First-principles data

We ran LDA on B2AsSb (R3m) (-3% uniaxial strain along [1-100]) and found that its strain energy is 11.68 meV atom⁻¹ and its uniaxial stress σ (positive in tension) is -8.031 GPa.
When intermetallic TaNb6Pd (No. 139) is calculated with PBEsol, the DOS within ~0.2 eV of EF is 0.815 states/eV per atom, the isotropic shear modulus μ (Hill approximation) is 60.30 GPa, the Hill Young's modulus EH is 163.9 GPa, the second-order elastic constant C11 is 276.3 GPa, the second-order elastic constant C12 is 155.3 GPa and the second-order elastic constant C13 is 149.2 GPa.
When LiAsF6 (Fm-3m) is calculated with AFQMC, the E_coh is 3.800 eV atom⁻¹.
We ran HSE12s on HfNbN2 (Pmm2) and found that its calculated VBM–CBM gap is 0.0 eV.